First-principles data

According to r2SCAN+rVV10//rev-vdW-DF2, CCCCC(ads) → CCCC(ads) + C(ads) on mixed-terminated (Al/Ni) NiAl(110) (remark: not checked against measurements) has a Δ_rE for separately adsorbed species of 0.33 eV.